Calculated properties

the splitting of surface-bound Si3H8 into adsorbed SiH3SiHSiH3 and one hydrogen adatom on the silicon-terminated (112) face of tetragonal MoSi2 precovered with 14.5 fluorine atoms per square nanometer (1.24 nm² of surface per periodic cell) was studied in harmonic transition-state theory on RPBE//rev-vdW-DF2 (remark: the layer has a lower arrangement that the search missed; the surface itself rearranges; counts from the reactant's rearranged layer; may include a further rebuilding of the surface), where its log₁₀ of the reaction probability per gas-surface collision at 300 °C, without blocking by the layer equals -22.6.

Within HSE06 on r2SCAN geometries, an O atom (bonded to 2 Ga and 1 Zn; 3.68 Å from the defect) at an O vacancy (charge 0; the missing O was bonded to 2 Ga and 1 Zn; nearest metals Ga at 1.7 Å, Zn at 1.9 Å, Ga at 2.9 Å, Ga at 3.0 Å and Ga at 3.6 Å) in amorphous Ga-Zn oxide (Ga:Zn = 1:1) (remark: such values missed their lab check; a learned potential made the glass; includes a lasting rearrangement of the glass) is found to have a C_Q(¹⁷O) of 6.02 MHz.